First-principles data

crystal & space group & case & method & remark & ²⁷Al isotropic hyperfine coupling constant [MHz] & ²⁷Al dipolar hyperfine coupling b (A$_{∥}$ = a$_{iso}$ + 2b) [MHz] \\
\hline
wurtzite AlN & P63mc & B on Al's site next to a vacancy of Al, charge -1, spin 1, about C1 symmetry, nucleus: Al with 4 N at 1.87 to 1.95 Å, 1.95 Å from the atom with the most spin & DD-PBE0 on HSE06 geometries & the isotropic part lacks core polarization & -12.5 & 0.40 \\
corundum (Al$_{2}$O$_{3}$) & - & W$_{i}$ center, charge +2, spin 1, about S6 symmetry, nucleus: Al with 6 O at 1.78 to 2.18 Å, 2.31 Å from the atom with the most spin, mean of 2 alike & DD-PBE0 on HSE06 geometries & the isotropic part lacks core polarization & -21.8 & 0.43 \\